Calculated properties

crystal, method, base-10 logarithm of the per-site forward rate constant in s⁻¹ at 200 °C and unit coverages, base-10 logarithm of the per-site forward rate constant in s⁻¹ at 300 °C and unit coverages, base-10 logarithm of the per-site forward rate constant in s⁻¹ at 400 °C and unit coverages, "log10 of the site-normalized backward rate constant in s⁻¹ at unit coverages, 300 °C"
CHCH2OH* + O* → CCH2OH* + OH* on Ru(0001), harmonic transition-state theory on RPBE//rev-vdW-DF2, -0.9, 1.7, 3.5, 3.0